Calculated properties

PBEsol ΔSCF on r²SCAN+rVV10 geometries gives a surface Mo atom (bonded to H and 10 Mo; level with the adsorbate-free surface's top heavy atom; one of 2 alike) beside reacted SiH3 (split into SiH (on Mo) and 2 × H (on Mo)) on uncovered (110) face of molybdenum (coverage 0.89 per nm²) (remark: its lab check passed, but had no case like this; other products may be lower) a BE(Mo 3d5/2) relative to the Fermi edge with single-line experimental calibration of 227.70 eV and a Mo 3d5/2 relative binding energy (substrate line set to zero) of -0.19 eV.
r²SCAN ΔSCF on r²SCAN+rVV10 geometries gives a Mo atom (in Cl4Mo; bonded to 4 Cl, and to 2 Au of the surface) of the adsorbed product of the step MoCl5 → MoCl4* + Cl* on uncovered (111) face of gold (coverage 0.86 per nm²) (remark: its lab check passed, but had no case like this; the real surface's full reconstruction is left out; its calibration, in a metal, may not carry over; the product may have lower forms; about the mean of a spin-split line; less sure for a transition metal in a compound) a BE(Mo 3d5/2) relative to the Fermi edge with single-line experimental calibration of 228.43 eV.